Computed values

According to r2SCAN+rVV10//rev-vdW-DF2, CCCHCHCHCC* + O* → CCCHCCHCC* + OH* on Ru(10-15) (remark: the same calculation in rev-vdW-DF2 missed its lab check) has an activation barrier from the separately adsorbed reactants of 1.52 eV.
According to optB88-vdW//rev-vdW-DF2, the reaction step from N(CH3)2* and CH3OH* to HN(CH3)2* and CH3O* on the Mo(111) facet (remark: the same calculation in rev-vdW-DF2 missed its lab check) has an activation barrier from the separately adsorbed reactants of 0.20 eV.